First-principles data

compound & symmetry & functional & result \\
\hline
RbMgInP2 & C2/m & HSE06 hybrid DFT & calculated smallest valence-to-conduction band separation at the same k-point 1.81 eV; calculated band-gap energy (incl. SOC) 1.78 eV \\
Nd4Ge3S12 & R3c & r²SCAN shifted to the HSE06 gap & ordinary index n_o at 589 nm (E ⊥ c) 2.69; refractive index along the c axis at 589 nm 2.70 \\
Ba2RhZnN & P4/mmm & r²SCAN+rVV10 & V_zz(Zn) -3.88 ×10²¹ V/m²; asymmetry parameter η of the Zn EFG tensor 0.00; unsigned quadrupole coupling constant (QCC) of Zn 11.5 MHz; highest-frequency Zn NQR line 3.44 MHz; V_zz(N) -3.99 ×10²¹ V/m²; asymmetry parameter η of the N EFG tensor 0.00 \\
Cs2PtP2 & Cmcm & r²SCAN+rVV10 shifted to the HSE06 gap & refractive index for 589 nm light polarised parallel to the a-axis 2.84; refractive index n along [010] at λ = 589 nm 3.43; refractive index along the c axis at 589 nm 4.20 \\